{"compound": "RbPbIO6", "space_group": "P6322", "method": "r²SCAN shifted to the HSE06 gap", "threshold energy for direct absorption of 1 per micrometer [eV]": 3.87, "theoretical optical absorption onset relative to Eg [eV]": 0.82, "threshold energy for direct absorption of 10 per micrometer [eV]": 4.21, "absorption coefficient at 589 nm from direct transitions [per μm]": 0.00, "ideal solar cell efficiency for a 0.5 μm thick absorber with direct absorption only [%]": 0.8}
{"compound": "La2YTaO7", "space_group": "Cmcm", "method": "r²SCAN shifted to the HSE06 gap", "threshold energy for direct absorption of 1 per micrometer [eV]": 5.33, "theoretical optical absorption onset relative to Eg [eV]": 0.32, "threshold energy for direct absorption of 10 per micrometer [eV]": 5.76, "absorption coefficient at 589 nm from direct transitions [per μm]": 0.00, "ideal solar cell efficiency for a 0.5 μm thick absorber with direct absorption only [%]": 0.0}
{"compound": "RbNaAl2Br8", "space_group": "R-3", "method": "r²SCAN+rVV10 shifted to the HSE06 gap", "threshold energy for direct absorption of 1 per micrometer [eV]": 5.68, "theoretical optical absorption onset relative to Eg [eV]": 0.11, "threshold energy for direct absorption of 10 per micrometer [eV]": 6.45, "absorption coefficient at 589 nm from direct transitions [per μm]": 0.00, "ideal solar cell efficiency for a 0.5 μm thick absorber with direct absorption only [%]": 0.0}
{"compound": "Cs2H4TeO6", "space_group": "C2/c", "method": "r²SCAN+rVV10 shifted to the HSE06 gap", "threshold energy for direct absorption of 1 per micrometer [eV]": 5.16, "theoretical optical absorption onset relative to Eg [eV]": 0.37, "threshold energy for direct absorption of 10 per micrometer [eV]": 6.24, "absorption coefficient at 589 nm from direct transitions [per μm]": 0.00, "ideal solar cell efficiency for a 0.5 μm thick absorber with direct absorption only [%]": 0.0}